Simulation summary

a 6-atom Ir cluster on bare MgO(100), unreacted with the surface by HSE06+D3(BJ)//r2SCAN+rVV10 (remark: the same calculation in r2SCAN+rVV10 missed its lab check; the program warned about an electronic state) -> energy of the heaped or upright form less the flat-lying form -2.20 eV
zircon-type ZrSiO4, W interstitial defect, optimal growth conditions for doping, W at 0 eV on a chemical-potential scale where the pure element is 0 by r2SCAN with HSE06 band edges (remark: a lower state may be missing; not checked against measurements) -> defect formation energy ΔH_D,q (q = +2, E_F = E_V) -0.36 eV, defect formation energy ΔH_D,q (q = +1, E_F = E_V) 3.73 eV, defect formation energy ΔH_D,q (q = 0, E_F = E_V) 8.72 eV, defect formation energy ΔH_D,q (q = -1, E_F = E_V) 13.96 eV, defect formation energy ΔH_D,q (q = -2, E_F = E_V) 19.24 eV, defect formation energy ΔH_D,q (q = -3, E_F = E_V) 25.50 eV
CuAl2 [I4/mcm], free-standing 1 nm diameter [100] nanowire, 33 atoms per repeat, as Al22Cu11, 300 K, current along the wire by PBEsol on rescaled r2SCAN geometries (remark: not checked against measurements; partly reconstructed from the ideal cut) -> Sharvin conductance 4.23 G₀, ballistic conductance per unit area 0.412 ×10¹⁵ S/m², Sharvin conductance per unit area relative to the bulk value 0.432, bulk-normalized conductivity (CRTA, same τ as bulk) 0.226
CaCu5-type YCu5 [No. 191] by TASK (remark: not checked against measurements) -> product of bulk resistivity and electron mean free path for current along a, with constant mean free path 13.7 ×10⁻¹⁶ Ω m², ρ₀λ product along c (constant mean free path approximation) 6.11 ×10⁻¹⁶ Ω m², ρλ averaged over directions at constant λ 9.68 ×10⁻¹⁶ Ω m²
gaseous MnBr2 by ωB97M-V//PBE0-D3(BJ) -> electronic ground-state spin multiplicity 6
homogeneous gas reaction in which Rh(CH2CHCH2)3 and AlH(CH3)2 swap ligands to yield RhH(CH2CHCH2)2 and Al(CH2CHCH2)(CH3)2 by r2SCAN-D4//ωB97X-D3(BJ) (remark: not checked against measurements) -> relative enthalpy ΔH of the singlet TS in step 2 of 2 at 298 K (separated reactants as zero) -48.0 kJ/mol
reaction MoH2Cp2(g) + 2 SiH3N(CH3)2(g) → MoSi2(s) + 2 CH3NCH2(g) + 5 C2H2(g) + 5 H2(g) by rev-vdW-DF2 (remark: this method missed its lab check, putting depositions too far uphill) -> ΔE_elec of reaction 11.89 eV, free energy change of the reaction at 200 °C, 1 bar of each gas 4.76 eV, free energy change of the reaction at 300 °C, 1 bar of each gas 3.47 eV, free energy change of the reaction at 400 °C, 1 bar of each gas 2.17 eV
In-Ga-O in the amorphous phase (In:Ga at. ratio 1:1), Ga atom (bonded to 4 O; 2.77 Å from the defect) at interstitial H (charge +1; as a hydroxyl; nearest metals Ga at 2.5 Å, Ga at 2.7 Å, In at 2.7 Å, In at 2.7 Å and Ga at 2.8 Å) by HSE06 on r2SCAN geometries (remark: such values missed their lab check; a learned potential made the glass) -> ⁷¹Ga quadrupole coupling constant (C_Q) -11.6 MHz
aqueous cleavage of the Si-As bond of SiH2(OH)-AsH2 (a cluster model of arsenic-doped silicon) by OH⁻, associative pathway, 3 additional explicit waters, etchant concentration 1 mol/L by ωB97M-V/SMD//B3LYP-D4 (remark: this method missed its lab check) -> electronic energy of the post-reaction complex with respect to the separated reactants -133.3 kJ/mol
theta-Al2O3 (100) slab model (space group C2/m, 6 cation layers, no substrate), indexed using lattice parameters 11.8, 2.9 and 5.6 Å, 2×1 simulation cell, 2 HCl per 33 Å² added to each of the two surfaces by one-shot HSE06 on r2SCAN+rVV10 orbitals and geometries (remark: not checked against measurements; some molecules are loosely bound and turn easily; sensitive to the arrangement of H; the k-mesh can miss a band edge) -> E_vac − E_CBM(bulk) averaged over both faces 3.28 eV
B2 ruthenium aluminide, Cu substitutional on Ru by RPBE (remark: not checked against measurements) -> triply degenerate eigenvalue of the elastic dipole tensor (> 0 for dilatation of the crystal) -0.4 eV
the reaction Ru(PF3)* → Ru* + PF3* on Ru(0001) precovered with 5.9 CO per nm², 1.02 nm² cell by rev-vdW-DF2 -> breaking Ru-P bond distance at the TS 3.31 angstrom, imaginary frequency of the transition state (magnitude, rigid slab) 23 1/cm, transition-state net Bader charge of the adsorbate 0.31 e, ZPE correction to the forward barrier -0.03 eV
PdAl intermetallic [No. 198], 0.2 atomic percent excess palladium by RPBE + transition-state theory with r2SCAN vibrations (remark: the same calculation in r2SCAN missed its lab check on diffusion in compounds) -> local Arrhenius slope at 300 °C, as an activation energy, of the net-transport (not tracer) diffusivity of Al 1.77 eV, log₁₀(D / cm² s⁻¹) for net Al transport at 100 °C (non-tracer) -26.6, log₁₀(D / cm² s⁻¹) for net Al transport at 300 °C (non-tracer) -18.2, log₁₀(D / cm² s⁻¹) for net Al transport at 400 °C (non-tracer) -15.9
polycrystalline NiSi conductor line in the MnP structure with a 2 nm nonconducting liner, trench aspect ratio (depth:width) of 2, 295 K, walls fully diffuse, grain size = linewidth by r2SCAN + a Boltzmann-Landauer line model (remark: not checked against measurements; some of the line model's inputs missed their lab checks; the grain boundaries' resistance may not be converged; the grain boundaries' resistance may depend on the cell) -> interconnect line resistance per unit length, trench width 10 nm 5430 Ω/μm, interconnect line resistance per unit length, trench width 15 nm 1180 Ω/μm, interconnect line resistance per unit length, trench width 20 nm 459 Ω/μm, interconnect line resistance per unit length, trench width 50 nm 34.6 Ω/μm
the aqueous reaction H2O2 + GaCl2(NH2)(H2O) → GaCl2(ONH2)(H2O) + H2O, undissociated molecules at 1 mol/L in pure water, no explicit solvent by r2SCAN-D4/SMD//B3LYP-D4 (remark: checked against only a few measurements) -> G(products) − G(reactants) at 25 °C -75.4 kJ/mol
breakdown of Rh(C2H4)(CO)2 already adsorbed on Al/Rh-terminated RhAl(110) into Rh(CO)2* and C2H4* by r2SCAN+rVV10//rev-vdW-DF2 (remark: this method puts whole depositions too far uphill) -> reaction energy for separately adsorbed reactants and products -0.19 eV
polar Pca2₁ HfO2 with anion-site N at 3.12% and charge-compensating O vacancies at 1.56% of the O sites, epitaxial (111) film, -2% in-plane biaxial strain, Hf32O61N2 supercell, single domain, 1 = long axis, 3 = direction of P with fluorite as reference by DFT (LDA) (remark: not checked against measurements) -> elastic stiffness constant C44 92 GPa, elastic stiffness constant C55 102 GPa, elastic stiffness constant C66 139 GPa
gas-phase dissociative ionization e⁻ + ZnEtCl → ZnCl + C2H5⁺ + 2 e⁻ by CCSD(T)//ωB97X-D3(BJ) (remark: not checked against measurements) -> thermochemical onset at 0 K 11.18 eV
an isolated pair of neutral Kr and Hg atoms, lowest electronic state found, head-on collision, by centre-of-mass energy by scalar-relativistic PBE0 (remark: not checked against measurements) -> distance of closest approach at 1000 eV 0.713 angstrom, distance of closest approach at 3000 eV 0.519 angstrom
Cu [Fm-3m], Ru-C pair (Ru on Cu's site and interstitial C), 108-site supercell, 3.10 Å apart, sharing 3 host neighbours, C beside 6 Cu by DFT (r2SCAN) -> minimum C-Cu distance 1.90 angstrom
Zr-doped o-HfO2 (Pca2₁) at 75% of the cation sites, with the dopants layered in successive adjacent cation planes perpendicular to a, σ = 0, Zr24Hf8O64 cell, lowest unconstrained +P → −P path found for 32 f.u. by DFT (r2SCAN) (remark: not checked against measurements) -> activation barrier for ferroelectric switching 49.2 meV per formula unit
non-crystalline In–Ga–Zn oxide with [In]:[Ga]:[Zn] = 5:1:3, O atom (bonded to 3 In and 1 Zn; 3.49 Å from the defect) at an O vacancy (charge +2; the missing O was bonded to 2 In and 1 Zn; nearest metals Zn at 2.2 Å, In at 2.3 Å, In at 2.7 Å, Zn at 3.2 Å and In at 3.3 Å) by DFT (r2SCAN) (remark: such values missed their lab check; a learned potential made the glass) -> ¹⁷O QCC (C_Q) -1.17 MHz, electric-field-gradient (EFG) asymmetry η 0.65
N-for-O substitution in a metal-insulator-metal structure of orthorhombic Hf0.5Zr0.5O2 with TiN(111) contacts, site bound to 2 Hf and 1 Zr in the o-Hf0.5Zr0.5O2 layer, 8.8 Å away from the electrode's terminating plane at interface 2, defect density 6.3 × 10¹³ cm⁻² by DFT (r2SCAN) (remark: one site in one model; far spins add noise; not checked against measurements) -> defect formation energy, E_F set by the metal electrode, μ from the total energies of the N2 and O2 molecules 2.76 eV
bare Mo(110), reaction SiH4 → SiH3* + H* (dissociative adsorption), 1.12 nm² cell by RPBE//r2SCAN+rVV10 (remark: not checked against measurements) -> reactant adsorption energy (negative if bound) -1.81 eV, ΔE_rxn from the separated reactants to the product -2.14 eV, reaction energy relative to the separated reactants, product at the best site found -2.21 eV
Rh2Si (rhodium silicide) [No. 62], (012)-oriented surface, outer planes as cut: Rh/Rh/Rh/Rh at depths of 0.0/0.1/0.7/0.8 Å, axes: 5.5 × 3.9 × 7.4 Å by optB88-vdW//rev-vdW-DF2 (remark: not checked against measurements) -> electron work function 4.92 eV
the gas-phase dissociative electron attachment e⁻ + InMe3(C2H4) → InMe2(C2H4) + CH3⁻ by r2SCAN-D4//ωB97X-D3(BJ) (remark: not checked against measurements) -> thermochemical onset at 0 K 2.46 eV
amorphous Ga2O3, Ga atom (neighbours O at 1.81, 1.90, 1.92 and 2.03 Å; nearest metal Ga at 2.84 Å; 2.18 Å from the defect) at an O vacancy holding one H (charge 0; as H on metal; the missing O was bonded to 2 Ga; nearest metals Ga at 1.2 Å, Ga at 2.2 Å, Ga at 3.2 Å, Ga at 3.5 Å and Ga at 3.5 Å) by HSE06 on r2SCAN geometries (remark: a learned potential made the glass; this form is never the stable one in HSE06) -> N_s↑ − N_s↓ in the atom's PAW sphere 0.010 electrons, p-projected spin density integrated over the atomic PAW sphere 0.016 electrons, local d spin magnetization in the PAW sphere 0.008 electrons
polar orthorhombic (Pca21) ZrO2 with uncompensated vacancies on 3.12% of the O sites, (001) film at +2% biaxial strain, Zr32O62 cell by DFT (LDA) (remark: not checked against measurements) -> ε_r^S (static, mean) 26.5, ε_zz^S (static, z along the film normal) 26.6, average high-frequency dielectric constant ε_∞ 6.13, ε_a at fixed strain (static, long axis) 23.5, ε_22(0), electronic plus ionic, at fixed strain 29.4, static dielectric constant along the polar c axis at fixed strain 26.6
monoclinic zirconium dioxide [No. 14], complex formed by a F substitutional on O and a missing O atom, net charge -1, at one O lattice position having 4 Zr atoms 2.15 to 2.27 Å away and another having 3 Zr atoms 2.05 to 2.16 Å away by DFT (r2SCAN) (remark: such values missed their lab check) -> average initial-state O 1s core-level shift (CLS, binding-energy scale) from pristine bulk for 2 atoms in the shell 3.9 Å from the defect center, lower in value of the shell's 2 environments -0.10 eV, initial-state O 1s core-level binding energy shift relative to the pristine crystal for an atom 3.9 Å from the defect center (higher value of 2 inequivalent site types at that distance) -0.04 eV, initial-state O 1s core-level binding energy shift relative to the pristine crystal for an atom 4.3 Å from the defect center -0.34 eV
monoclinic P21/c ZrO2 doped with 6.25% Ti on the cation sites, lattice-matched to the polar phase's (001) plane under +3% biaxial strain, own minimum-energy orientation, cation disorder from a single Zr30Ti2O64 SQS by DFT-PBEsol (remark: not checked against measurements) -> ε_r^S (static, mean) 22.1, static permittivity normal to the film at fixed strain, with its long axis in the film's plane and its twofold axis in the film's plane 25.0, average high-frequency dielectric constant ε_∞ 5.39, minimum principal static dielectric constant (clamped, constant strain) 18.2, intermediate principal clamped static permittivity ε^S 23.0, greatest principal value of the static relative permittivity tensor at zero strain change 25.2
•O=Hf2 center near the interface of a-HfO2 with single-layer WS2, 1.1 Å into the amorphous HfO2 from interface 2, total charge 0, reaction: O-H + H′2 → O-H′ + HH′ by HSE06+D3(BJ) + transition-state theory with a kT/h prefactor (remark: one path at one site in one model; not checked against measurements) -> log10 of the zero-point-energy-corrected forward reaction frequency in Hz (s⁻¹) at 125 °C -22.0, log10 of the zero-point-energy-corrected forward reaction frequency in Hz (s⁻¹) at 400 °C -7.5, log10 of the reverse-reaction rate per second with zero-point vibrational energy correction, 125 °C -22.0, log10 of the reverse-reaction rate per second with zero-point vibrational energy correction, 400 °C -7.5
LaPd2In [P63/mmc], r2SCAN structure by hybrid DFT (HSE06) -> average Fermi velocity 7.47 ×10⁵ m/s